DFT results

alumina (Al₂O₃) (space group R3̄c, no. 167), corundum-type structure, in shear on (0001) along [2-1-10], other stresses relaxed by r2SCAN → relative volume change at 19.2% shear strain 3.9 %, relative volume change at 21% shear strain 9.2 %
RuAl (space group Pm-3m), in shear on (112) along [-1-11], other stresses relaxed by r2SCAN (remark: past the first instability in r2SCAN) → relative volume change at 24.5% shear strain 2.1 %, relative volume change at 25.4% shear strain 2.2 %, relative volume change at 26.2% shear strain 2.4 %, relative volume change at 28% shear strain 2.6 %
aluminum nitride (AlN) (space group P6₃mc, no. 186), ordered alloy with Sn substituting for 1 of 8 Al atoms, wurtzite structure, neutral Al7SnN8 cell of symmetry P3m1, in tension along [0001], other stresses relaxed by r2SCAN (remark: run without spin, though a magnetic state lies lower at the highest stress) → volume change at 1% tensile strain 0.5 %, volume change at 2.5% tensile strain 1.4 %, volume change at 5% tensile strain 3.0 %, volume change at 7.5% tensile strain 4.8 %, volume change at 10% tensile strain 6.8 %, volume change at 11.2% tensile strain 7.8 %
carbon (C) (space group Fd3̄m, no. 227), in uniaxial strain normal to (100), lateral lattice held by r2SCAN (remark: past the first instability in r2SCAN) → volume change at 33% tensile strain 33.0 %, volume change at 36% tensile strain 36.0 %, volume change at 39% tensile strain 39.0 %, volume change at 42% tensile strain 42.0 %, volume change at 45% tensile strain 45.0 %
silicon (Si) (space group Fd3̄m, no. 227), ordered alloy with Se substituting for 1 of 16 Si atoms, neutral Si15Se cell of symmetry F-43m, in tension along [111], other stresses relaxed by r2SCAN (remark: the structure may change to another form before the highest stress) → volume change at 4.4% tensile strain 1.7 %, volume change at 4.7% tensile strain 1.9 %, volume change at 5% tensile strain 2.1 %, volume change at 7.5% tensile strain 3.8 %, volume change at 10% tensile strain 5.6 %, volume change at 12.5% tensile strain 7.4 %
gallium nitride (GaN) (space group P6₃mc, no. 186), wurtzite structure, under a constant hydrostatic pressure of 4 GPa, in shear on (0001) along [1-100], other stresses relaxed, stress and strain counted from the hydrostatic state by r2SCAN → relative volume change at 1.4% shear strain 0.0 %, relative volume change at 3.5% shear strain 0.0 %, relative volume change at 7% shear strain -0.1 %, relative volume change at 10.5% shear strain -0.3 %, relative volume change at 14% shear strain -0.5 %, relative volume change at 17.5% shear strain -0.8 %
tantalum nitride (TaN) (space group P6̄m2, no. 187), WC-type structure, under a constant hydrostatic pressure of 4 GPa, in tension along [2-1-10], other stresses relaxed, stress and strain counted from the hydrostatic state by r2SCAN → volume change at 15% tensile strain 8.5 %, volume change at 17.5% tensile strain 9.8 %, volume change at 20% tensile strain 11.0 %, volume change at 22.5% tensile strain 11.8 %, volume change at 25% tensile strain 12.2 %, volume change at 27.5% tensile strain 12.1 %
rhodium (Rh) (space group Fm3̄m, no. 225), under a constant hydrostatic pressure of 8 GPa, in tension along [111], other stresses relaxed, stress and strain counted from the hydrostatic state by r2SCAN (remark: run without spin, though a magnetic state lies lower at the highest stress) → volume change at 1% tensile strain 0.6 %, volume change at 2.5% tensile strain 1.5 %, volume change at 5% tensile strain 3.0 %, volume change at 7.5% tensile strain 4.6 %
molybdenum disilicide (MoSi₂) (space group I4/mmm, no. 139), C11b structure, under a constant hydrostatic tension of 2 GPa, in shear on (110) along [1-11], other stresses relaxed, stress and strain counted from the hydrostatic state by r2SCAN → relative volume change at 21% shear strain 2.6 %, relative volume change at 24.5% shear strain 3.5 %, relative volume change at 28% shear strain 4.5 %, relative volume change at 31.5% shear strain 5.4 %
copper (Cu) (space group Fm3̄m, no. 225), in shear on (111) along [-1-12], other stresses relaxed by r2SCAN → relative volume change at 1.4% shear strain 0.0 %, relative volume change at 3.5% shear strain 0.0 %, relative volume change at 7% shear strain 0.2 %, relative volume change at 10.5% shear strain 0.4 %
molybdenum (Mo) (space group Im3̄m, no. 229), in tension along [111], other stresses relaxed by r2SCAN → volume change at 1% tensile strain 0.3 %, volume change at 2.5% tensile strain 0.9 %, volume change at 5% tensile strain 1.8 %, volume change at 7.5% tensile strain 2.7 %, volume change at 10% tensile strain 3.5 %, volume change at 12.5% tensile strain 4.4 %
silver (Ag) (space group Fm3̄m, no. 225), in tension along [110], other stresses relaxed by r2SCAN → volume change at 8.8% tensile strain 1.5 %, volume change at 10% tensile strain 1.5 %
CoSi2 (space group Fm-3m), fluorite-type structure, in shear on (111) along [-1-12], other stresses relaxed by r2SCAN (remark: past the first instability in r2SCAN) → relative volume change at 35% shear strain -0.8 %, relative volume change at 38.5% shear strain -0.8 %, relative volume change at 42% shear strain -1.2 %
Ge (space group Fd-3m), in tension along [110], other stresses relaxed by r2SCAN → volume change at 15% tensile strain 8.0 %, volume change at 17.5% tensile strain 8.8 %, volume change at 20% tensile strain 8.7 %, volume change at 22.5% tensile strain 8.5 %, volume change at 25% tensile strain 8.0 %, volume change at 27.5% tensile strain 6.8 %
tungsten (W) (space group Im3̄m, no. 229), in tension along [110], other stresses relaxed by r2SCAN → volume change at 1% tensile strain 0.4 %, volume change at 2.5% tensile strain 1.1 %, volume change at 5% tensile strain 2.4 %, volume change at 7.5% tensile strain 3.7 %, volume change at 10% tensile strain 5.0 %, volume change at 12.5% tensile strain 6.4 %
nickel monoaluminide (NiAl) (space group Pm3̄m, no. 221), in compression along [110], other stresses relaxed by r2SCAN → (V − V0)/V0 at 12% strain in compression -1.8 %, (V − V0)/V0 at 14% strain in compression -1.5 %